Computed values

r2SCAN meta-GGA predicts that cleavage through a sheet of interstitial H in the (111) plane of Ir (Fm-3m) (5.21 H per nm² or 1 per 3 primitive cells of the plane, neutral cell, cut between atomic planes 2.22 Å apart) has a normal traction Tn at rigid opening δ = 0.25 Å of 30.4 GPa, a normal traction Tn at rigid opening δ = 0.45 Å of 34.3 GPa, a normal traction Tn at rigid opening δ = 0.65 Å of 30.5 GPa, a normal traction Tn at rigid opening δ = 0.9 Å of 22.8 GPa, a normal traction Tn at rigid opening δ = 1.4 Å of 10.7 GPa and a normal traction Tn at rigid opening δ = 2.2 Å of 3.05 GPa.